Computed values

* Si(111), with one H on each top Si atom, etch step (*Si)GeHF2 + HF(g) + H2O(g) → *SiH + GeHF3(g) + H2O(g) (HF breaking the last Ge-Si back bond, with H2O as the proton's relay), 1.15 nm² cell: rev-vdW-DF2//r²SCAN+rVV10 (remark: r2SCAN+rVV10 missed its lab check on barriers) ΔE‡ relative to the adsorbed reactants 1.71 eV, ΔE‡ measured from the separated reactants 0.84 eV, energy barrier for the back reaction from the adsorbed product complex 1.16 eV
* α-cristobalite SiO2(101) terminated by 4.9 non-geminal single silanol groups per nm², reaction O-Ta(NMe2)4* + H → O-Ta(NMe2)3* + HNMe2 (ligand's removal by a hydrogen atom; following O-H* + Ta(NMe2)5 → O-Ta(NMe2)4* + HNMe2; the grafted Ta is bonded to one O of the surface), A = 1.63 nm² per surface cell: HSE06-D3(BJ)//r²SCAN+rVV10 with a ωB97M-V cluster correction (remark: not checked against measurements; an electron probably moves on adsorption; the surface has already gained unpaired spins) forward reaction barrier from the adsorbed state 0.38 eV